Calculated properties

Compound  Method  Remark  Excess energy of Mg on a substitutional site over the most favorable Mg configuration there [eV]  ΔE(Mg_Rh–V_Rh) vs. the lowest-energy Mg configuration there [eV]  Energy penalty for Mg as an interstitial or interstitialcy relative to its most stable state there [eV]
Mg diffusion along the Σ9 (221)[1-10] symmetric tilt grain boundary in fcc Rh  r2SCAN  this method missed its lab check  0.00  0.55  1.85